Simulation summary

rVV10 predicts that Hf3ZrS8 (space group P-3m1, trigonal) has a lattice parameter a of 3.676 Å and a lattice parameter c of 23.38 Å.